reaction Ru(tmm)(CO)3* → Ru(tmm)(CO)2* + CO* on Ru(0001) precovered with 5.0 O per nm², 1.59 nm² cell, tmm: trimethylenemethane; rev-vdW-DF2; Ru-C bond length in the transition state (breaking bond): 2.97 angstrom; magnitude of the imaginary vibrational wavenumber at the saddle point, slab kept rigid: 84 cm^-1; net charge on the adsorbate at the saddle point (Bader partitioning): -0.64 e; ΔZPE‡ (forward): -0.01 eV